At the r²SCAN level, Na2BaAl4Si4 (I4/mmm) shows a density of 2.80 g cm⁻³, a signed distance to the hull of all other phases (positive above) of 6 meV per atom, a cohesive energy of 3.63 eV/atom and a DOS at EF of 0.17 per eV per atom.

At the r2SCAN+rVV10 level, RbBr (rubidium bromide) (Cmcm) shows a density of 3.76 g cm⁻³, a signed distance to the hull of all other phases (positive above) of 19 meV per atom and a cohesive energy of 3.12 eV/atom. When RbBr (Fm-3m) is measured, the density is 3.378 g/cm³ (single crystal, 220 K). When RbBr (NaCl structure, Fm-3m) is measured, the cohesive energy is 3.12 eV per atom.

According to rev-vdW-DF2, BaCu (P63/mmc) has a density of 4.83 g cm⁻³, a signed distance to the hull of all other phases (positive above) of -42 meV per atom and a DOS at EF of 0.53 per eV per atom.

According to r2SCAN+rVV10, Ba2ZrTiS6 (Pc) has a density of 4.28 g cm⁻³, a signed distance to the hull of all other phases (positive above) of 24 meV per atom and a cohesive energy of 5.41 eV/atom.

At the r²SCAN level, BaSnAs2 (I-42d) shows a density of 5.29 g cm⁻³, a signed distance to the hull of all other phases (positive above) of 46 meV per atom and a cohesive energy of 3.50 eV/atom.

At the revTPSS level, CuAl2-type diiron boride shows a density of 7.76 g cm⁻³ and a DOS at EF of 0.65 per eV per atom. In experiments on it, the density is 7.43 g/cm³.

At the GGA-PBEsol level, Ni2GaAl (P4/mmm) shows a density of 7.54 g cm⁻³ and a DOS at EF of 0.41 per eV per atom.

According to r2SCAN+U, Y3Fe3Sc2O12 garnet has a density of 4.81 g cm⁻³ and a signed distance to the hull of all other phases (positive above) of 11 meV per atom.